Crystal & Symmetry & System & Method & Ionization potential [eV] \\
\hline
Na2Fe2OSe2 & I4/mmm, #139 & (100)-oriented surface, 4.0 Å thin film & HSE12s & 4.26 \\